Simulation summary

compound & space group & method & remark & result & experimental value \\
\hline
FeNi$_{3}$Li$_{3}$O$_{8}$ & P$\bar{1}$, #2 & r2SCAN+U & - & electron density of states mass 2.8 m_e; effective density of conduction states at 300 K 1.2e+20 per cm³; distance to the next conduction band of its spin 0.55 eV; distance to the conduction bottom of the other spin 0.21 eV; hole mass 1.7 m_e; hole density of states mass 1.2 m_e & - \\
Y10RuGa3 & P63/mmc & r2SCAN & - & calculated band gap 0.0 eV & - \\
Pd$_{3}$MnBi$_{2}$O$_{8}$ & P$\bar{1}$, #2 & r2SCAN+U & - & quadrupole coupling size (Mn) 16.7 MHz; highest NQR line (Mn) 4.90 MHz & - \\
CrGaAsO$_{6}$ & P4$_{2}$nm, #102 & r2SCAN+U & - & Curie temperature 17 K; mean field temperature 27 K; Curie Weiss temperature 27 K; magnon bandwidth 20 meV; spin wave stiffness 15 meV Å²; exchange stiffness 0.14 pJ/m & - \\
Cu$_{4}$NaSb$_{2}$ & R$\bar{3}$m, #166 & r2SCAN & - & mean Bader basin volume (Na) 10.4 Å³; mean Bader basin volume (Cu) 13.5 Å³; mean Bader basin volume (Sb) 33.8 Å³ & - \\
Zn$_{2}$NbTi$_{2}$ & P$\bar{1}$, #2 & r2SCAN & - & interband ε2 (3 eV) 18; interband ε2 (5 eV) 6.6 & - \\
platinum disulfide & R$\bar{3}$m, #166 & r2SCAN+rVV10 shifted to the HSE06 gap & - & refractive index at long wavelengths 3.53; electronic permittivity 12.5; refractive index at 589 nm 4.75; birefringence at long wavelengths 0.585; birefringence at 589 nm 0.974; onset of direct absorption at 1 per μm 1.82 eV & - \\
ScCdCsO$_{3}$ & Cmcm, #63 & r2SCAN & - & distance to the next valence band 0.00 eV & - \\
MgHf3Ir4 & R-3m & r2SCAN & - & sizes of spin moments (with spin-orbit coupling, Ir) 0.34 μB; net spin moment (with spin-orbit coupling) 1.35 μB per formula unit & - \\
arsenic monoselenide & Pmma, #51 & r2SCAN+rVV10 & - & density 4.34 g/cm³ & AsSe (monoclinic, P21/c): density 4.811 g/cm³ \\
Cr3GaC & Cmcm & r2SCAN & - & density 6.66 g/cm³ & - \\
C18H15BrO3 & P-1 & r2SCAN+rVV10 & - & electrons per atom (filled shells, Br 4p) 5.0; band centre from the valence band top (filled shells, Br 4p) -1.91 eV & - \\
Mn$_{10}$ZrSi$_{2}$ & P2$_{1}$, #4 & r2SCAN & - & magnetisation 0.071 T; spin polarisation at Fermi level 1 % & - \\
ErCeK$_{2}$Se$_{4}$ & P2/m, #10 & r2SCAN+rVV10 & - & hole mass (along b) 23 m_e & - \\
AuSrBaSi$_{3}$ & Fmmm, #69 & r2SCAN & metallic, and in good metals electrons carry most of the heat & bulk over shear modulus 1.40; longitudinal sound speed 4.81 km/s; transverse sound speed 2.91 km/s; mean sound speed 3.21 km/s; Debye temperature 327 K; minimum lattice thermal conductivity 0.69 W/(m K) & - \\
GaCoTi$_{2}$ & P4/mmm, #123 & r2SCAN & - & energy of formation -0.4 eV per atom & - \\